Calculated properties

| crystal | system | theory | remark | smallest of the three pseudocubic lattice parameters [Å] | length of the middle pseudocubic axis [Å] | longest cell edge in the pseudocubic setting [Å] |
|---|---|---|---|---|---|---|
| antipolar orthorhombic (Pbca) Hf0.75Zr0.25O2 doped with 6.25 cat.% Al, charge-compensated by oxygen vacancies on 1.56% of the O sites | stress-free, one quasi-random Hf23Zr7Al2O63 cell | LDA | not checked against measurements | 4.944 | 5.000 | 5.157 |
| monoclinic (P21/c) Hf0.5Zr0.5O2 with Tb on 18.8% of the cation sites and compensating vacancies on 4.69% of the O sites | stress-free, one quasi-random Hf13Zr13Tb6O61 cell | HSE06 | not checked against measurements | 5.215 | 5.226 | 5.355 |
| polar orthorhombic (Pca21) HfO2 with In on 6.25% of the cation sites and compensating vacancies on 1.56% of the O sites | clamped to the polar phase's (111) plane at +2% biaxial strain, in its own lowest orientation, one quasi-random Hf30In2O63 cell | r²SCAN+rVV10 | not checked against measurements | 5.069 | 5.088 | 5.286 |
| tantalum- and nitrogen-doped tetragonal Hf0.5Zr0.5O2 (space group P42/nmc) with Ta on 12.5% of the cation sites and N on 6.25% of the anion sites | stress-free, one quasi-random Hf14Zr14Ta4O60N4 cell | LDA | not checked against measurements; the tetragonal cell is distorted, and is tetragonal only on average | 5.005 | 5.033 | 5.122 |
| noncentrosymmetric orthorhombic Pca2₁ polymorph of Hf0.5Zr0.5O2 | clamped to the polar phase's (011) plane at -2% biaxial strain, in its own lowest orientation, one quasi-random Hf16Zr16O64 cell | PBEsol | not checked against measurements | 5.042 | 5.049 | 5.137 |
| antipolar HfO2 (Pbca, No. 61) with 3.12% N occupancy of the anion positions and 1.56% of the O positions unoccupied to compensate | clamped to the polar phase's (111) plane at +2% biaxial strain, in its own lowest orientation, Hf32O61N2 cell | r2SCAN | not checked against measurements | 5.059 | 5.126 | 5.269 |
| polar orthorhombic (Pca21) HfO2 with Lu on 6.25% of the cation sites and compensating vacancies on 1.56% of the O sites | clamped to the polar phase's (111) plane at -2% biaxial strain, in its own lowest orientation, one quasi-random Hf30Lu2O63 cell | PBEsol | not checked against measurements | 5.003 | 5.035 | 5.187 |
| antipolar orthorhombic (Pbca) ZrO2 with Tm on 6.25% of the cation sites and compensating vacancies on 1.56% of the O sites | stress-free, one quasi-random Zr30Tm2O63 cell | LDA | not checked against measurements | 5.000 | 5.056 | 5.218 |
| Hf0.5Zr0.5O2:(La,Ta) in the polar Pca2₁ phase, on 6.25% and 6.25% of cation sites respectively | clamped to the polar phase's (001) plane at +2% biaxial strain, in its own lowest orientation, one quasi-random Hf14Zr14La2Ta2O64 cell | LDA | not checked against measurements | 4.965 | 5.135 | 5.320 |
| antipolar orthorhombic (Pbca) Hf0.5Zr0.5O2 doped with 6.25 cat.% Mg, charge-compensated by oxygen vacancies on 3.12% of the O sites | clamped to the polar phase's (111) plane at +2% biaxial strain, in its own lowest orientation, one quasi-random Hf15Zr15Mg2O62 cell | r2SCAN | not checked against measurements | 5.069 | 5.143 | 5.260 |
| Se-substituted tetragonal ZrO2 (P42/nmc) with Se on 3.12% of the anion sites | stress-free, Zr32O62Se2 cell | r²SCAN+rVV10 | not checked against measurements; the tetragonal cell is distorted, and is tetragonal only on average | 5.140 | 5.152 | 5.296 |
| antipolar o-HfO2 (Pbca) with 6.25% of cation sites occupied by Sr and 6.25% by W | stress-free, one quasi-random Hf28Sr2W2O64 cell | PBEsol | not checked against measurements | 5.023 | 5.077 | 5.228 |